First-principles data

Within PBEsol, a neutral ruthenium antisite on the nickel site (Ru_Ni) in Y₂RuNiGa₄ in Amm2, no. 38 (calculated in a cell of 32 atoms) is found to have a density of states within about 0.4 eV of the Fermi level of 0.641 states/eV per atom.

A neutral vacant carbon site (Va_C) (site 1 of 2) in Zr₅C₄N in C2/m, no. 12 (30-atom supercell, referenced to the pure elements) was studied in PET-MAD-S 1.6 (machine-learned potential), where its formation energy equals 1.6 eV.

Within SevenNet-l3i5 (machine-learned potential), a neutral S vacancy in Zn3SSeTe in Imm2 (30-atom cell, from the pure elements) is found to have a formation energy of 3.4 eV.

Within PET-OMAD-S (machine-learned potential), AgCuZnGeTe₄ in I4̄, no. 82 is found to have a bulk modulus of 50 GPa.

Within LAK, Pt₇Cu₅ in P4mm, no. 99 is found to have a density of states within about 0.4 eV of the Fermi level of 0.921 states/eV per atom.

TiAu₂Al in Fm3̄m, no. 225 was studied in HISS, where its density of states within about 0.4 eV of the Fermi level equals 0.317 states/eV per atom.

Within r²SCAN, the MoNiB₂ (1 1 0) surface in P2₁/m, no. 11 (11.6 Å thick film) is found to have a work function of 4.8 eV.

Within r²SCAN, a neutral vacant gallium site (Va_Ga) (site 1 of 4) in Ga₄Al₂NP₅ in P3m1, no. 156 (calculated in a cell of 36 atoms) is found to have a calculated gap between filled and empty levels of 0.000 eV.

the Li₂SrSnSe₄ (1 0 0) surface in I4̄2m, no. 121 (7.0 Å thick film) was studied in r2SCAN+SOC (remark: doubtful: it includes the strain energy of another functional's geometry), where its surface energy equals 0.3 J/m².

Substitutional hafnium on the tin site (Hf_Sn) in cubic tin telluride (1 in every 16 substituted) was studied in MACE-MPA-0 (machine-learned potential), where its substitution energy equals -0.3 eV.

Within r²SCAN, the (11-20) surface of Ca2BiS in R-3m (4.0 Å film) is found to have a surface energy of 0.6 J/m².

A neutral vacant carbon site (Va_C) in Ta₂W₄CN₅ in P3m1, no. 156 (calculated in a cell of 48 atoms) was studied in HSE06, where its density of states within about 0.4 eV of the Fermi level equals 0.261 states/eV per atom.

CuSnO₂ in P4mm, no. 99 was studied in rev-vdW-DF2, where its density of states within about 0.4 eV of the Fermi level equals 0.519 states/eV per atom.

Within HSE06, a neutral titanium antisite on the molybdenum site (Ti_Mo) (8-fold site) in TiMo in Pmmn, no. 59 (calculated in a cell of 32 atoms) is found to have a density of states within about 0.4 eV of the Fermi level of 0.727 states/eV per atom.

A two-dimensional crystal of Hf₃S₄Se₂ in P31m, no. 157 (4L) was studied in HSEsol, where its calculated band gap equals 1.5 eV.

Within mBJ, Pb₆SeS₅ in P6̄2m, no. 189 (remark: doubtful) is found to have a mean electron effective mass of 0.14 electron masses.

Within r²SCAN, a (110) film of BeSnSb2 (about 11 Å thick (on the ordered crystal's own axes), with P for the outermost Sb) is found to have an ionization potential of 4.9 eV.

A slab cut parallel to the (112̄0) plane of Ca₂Mg₂Cu (thickness ≈ 8 Å, indices referred to the ordered cell) was studied in HSE06, where its work function equals 3.3 eV.

A neutral Sb vacancy in Sc2Ti2BiSb in I4mm (30-atom cell, from the pure elements) was studied in WC (remark: doubtful: it includes the strain energy of another functional's geometry), where its formation energy equals 4.5 eV.

A neutral Sc vacancy in ScRh3B4 in P63/m (32-atom cell) was studied in mBEEF, where its density of states within about 0.4 eV of the Fermi level equals 0.262 states/eV per atom.

Within PET-OMat-S (machine-learned potential), a neutral vacant iron site (Va_Fe) in Fe₄Pt₅Ni₄ in P1̄, no. 2 (26-atom supercell, referenced to the pure elements) is found to have a formation energy of 1.4 eV.

The (101) surface of Rb2PdI6 in I4/m (6.3 Å film) was studied in PBEsol, where its ionization potential equals 5.4 eV.

Within PBEsol, WMo2Ge6 in Immm is found to have a density of states within about 0.2 eV of the Fermi level of 0.251 states/eV per atom.

A neutral vacant niobium site (Va_Nb) (site 4 of 4) in Nb₄MoCN₄ in P3m1, no. 156 (calculated in a cell of 40 atoms) was studied in PBEsol, where its density of states within about 0.4 eV of the Fermi level equals 0.288 states/eV per atom.

Ba₃SrIn₂Ga₂O₁₀ in P1, no. 1 was studied in PBEsol, where its mean distance from Sr to its 9 nearest neighbours equals 2.798 Å.

Substitutional gold on the copper site (Au_Cu) in chalcopyrite copper indium diselenide in I4̄2d, no. 122 (1 in every 8 substituted) was studied in PET-OMAD-S (machine-learned potential), where its substitution energy equals 0.7 eV.

Within LDA, elpasolite Rb₂NaCrF₆ is found to have a net magnetic moment of 0.3 μB per atom.

A neutral vacant silver site (Va_Ag) (site 2 of 3) in Ba₂Ag₄InSn₃ in P4̄m2, no. 115 (30-atom supercell, referenced to the pure elements) was studied in HSE06 (remark: doubtful: it includes the strain energy of another functional's geometry), where its formation energy equals 1.0 eV.

Zn substituting for Ag in CaYAgCu in F-43m (1 in 8) was studied in SG4, where its substitution energy equals 0.0 eV.

Within PET-OMat-S (machine-learned potential), substitutional hafnium on the iron site (Hf_Fe) in CsCl-type iron monosilicide (1 in every 16 substituted) is found to have a substitution energy of 3.2 eV.

Within r²SCAN, a neutral native sulfur interstitial (Sᵢ) in defect chalcopyrite mercury thiogallate in I4̄, no. 82 (35-atom supercell, referenced to the pure elements) is found to have a formation energy of 1.7 eV.

Ca₂Zn₂PS₂Cl in Imm2, no. 44 was studied in r²SCAN (remark: doubtful: the cell and its end members may not have kept one structure), where its energy of mixing from Ca4PS2Cl and Zn4PS2Cl in the I4/mmm structure equals 42.43 meV/atom.